Calculated properties

When the (100) surface of Rb4PCl (Pmn21) (8.0 Å film) is calculated with PBEsol, the γ<sub>surf</sub> is 0.21 J/m².
We ran LDA on the (001) face of cubic CsO<sub>4</sub>Cl (F-43m) (film thickness 8.1 Å) (remark: doubtful: it includes the strain energy of another functional's geometry) and found that its γ<sub>surf</sub> is 0.11 J/m².
When the (11-20) face of 15R-ZnS (film thickness 7.6 Å) is calculated with PBEsol+D3(BJ) (remark: doubtful: it includes the strain energy of another functional's geometry), the γ<sub>surf</sub> is 0.76 J/m².
When the (10-10) face of wurtzite CuCl (P6<sub>3</sub>mc) (film thickness 10.0 Å) is calculated with PBE, the γ<sub>surf</sub> is -0.13 J/m².
When the (100) face of orthorhombic Nb<sub>2</sub>CN (Imm2) (film thickness 9.0 Å) is calculated with MACE-MPA-0 (machine-learned potential), the γ<sub>surf</sub> is 2.13 J/m².
When the (10-10) surface of CoPd (R-3m) (5.4 Å film) is calculated with r²SCAN+rVV10 (remark: doubtful: it includes the strain energy of another functional's geometry), the γ<sub>surf</sub> is 2.02 J/m².
We ran PBE on the (111) face of antifluorite Mg<sub>2</sub>Ge (Fm-3m) (film thickness 3.7 Å) and found that its γ<sub>surf</sub> is 0.61 J/m².
When the (100) surface of ZrSnTe (P4/nmm) (6.2 Å film) is calculated with PBEsol (remark: doubtful: it includes the strain energy of another functional's geometry), the γ<sub>surf</sub> is 1.08 J/m².